DFT results

Si3H, sheet, with Cl for the outermost H | HSE | theoretical E_gap 1.62 eV
cubic BaTiO3 (Pm-3m) | GGA-PBE | mean clamped-ion dielectric constant 6.779 | n_avg (long-wavelength limit, mean over directions) 2.604 | extraordinary minus ordinary refractive index 0.000; vs measured: refractive index 2.4 (cubic, single crystal, approximate, above Curie point, interferometry); BaTiO3 (P4mm): electronic permittivity 5.8 (from n squared), size of the birefringence 0.064 (single crystal, at 600 nm)
beta-quartz beryllium fluoride, (10-11) facet, 13.3 Å film | SCAN (remark: doubtful: it includes the strain energy of another functional's geometry) | specific surface energy 0.72 J/m²
CoNi2Si6 (#71), (001) facet, 22.7 Å film | GGA-PBEsol | average distance from each atom to its closest neighbor 2.302 Å | z_max − z_min of the slab's atomic positions 20.86 Å | minimum interatomic distance 2.251 Å